{"formula": "slab model of the monoclinic ZrO₂ (111) surface (P21/c, free-standing, 5 cation layers)", "case": "adsorbate-free", "xc": "r2SCAN+rVV10", "remark": "not checked against measurements", "mean cation q_Bader (cation layer 1 from the surface, two-face average) [e]": 2.63, "mean cation q_Bader (cation layer 2 from the surface, two-face average) [e]": 2.67, "mean cation q_Bader (cation layer 3 from the surface, two-face average) [e]": 2.67}
{"formula": "free-standing HfO₂ slab (parent phase: tetragonal P42/nmc, orientation: (110), cation layers: 6)", "case": "1 adsorbed HCl per face per 26 Å² surface unit cell, indices based on a 3.6 × 3.6 × 5.2 Å unit cell", "xc": "r2SCAN+rVV10", "remark": "not checked against measurements; the film left that phase as it relaxed, and what it became depends on the search", "mean cation q_Bader (cation layer 1 from the surface, two-face average) [e]": 2.61, "mean cation q_Bader (cation layer 2 from the surface, two-face average) [e]": 2.65, "mean cation q_Bader (cation layer 3 from the surface, two-face average) [e]": 2.65}
{"formula": "slab model of the monoclinic Hf₀.₅Zr₀.₅O₂ (011) surface (P21/c, free-standing, 8 cation layers)", "case": "alternating Hf/Zr layers, coverage of 3 H₂O per 38 Å² surface cell on each side", "xc": "r2SCAN+rVV10", "remark": "not checked against measurements; sensitive to the arrangement of H", "mean Bader charge of the cations in cation layer 1 from the higher-vacuum-level face [e]": 2.69, "mean Bader charge of the cations in cation layer 2 from the higher-vacuum-level face [e]": 2.66, "mean Bader charge of the cations in cation layer 3 from the higher-vacuum-level face [e]": 2.66, "mean Bader charge of the cations in cation layer 4 from the higher-vacuum-level face [e]": 2.66, "mean Bader charge of the cations in cation layer 5 from the higher-vacuum-level face [e]": 2.66, "mean Bader charge of the cations in cation layer 6 from the higher-vacuum-level face [e]": 2.66}